{"compound": "LuFe6Ge3Si3", "space_group": "No. 187", "system": "no spin", "method": "r2SCAN", "calculated bandgap energy [eV]": 0.00}
{"compound": "NaBiPI", "space_group": "No. 160", "method": "LDA", "calculated bandgap energy [eV]": 1.03}